formula, space group, system, functional, minimum Gd–O interatomic distance in charge state -1 [Å], "Gd displacement from the ideal lattice site, charge state -1 [Å]"
alpha-quartz GeO₂, P3₁21, Gd incorporated on the Ge sublattice, DD-RSH-CAM, 2.12, 0.25